According to GGA-PBE, F$_{6}$MnRb$_{2}$V in Fm-3m has a density of 4.21 g/cc, a decomposition energy (negative if stable) of 75 meV per atom and a cohesive energy (E$_{coh}$) of 4.37 eV per atom.
At the r²SCAN level, Cu$_{5}$LuS$_{4}$ in P2/c shows a density of 6.24 g/cc and a cohesive energy (E$_{coh}$) of 4.29 eV per atom. In experiments on Cu5LuS4 (hexagonal Cu5RTe4 type), the density is 5.6 g/cm³ (X-ray density).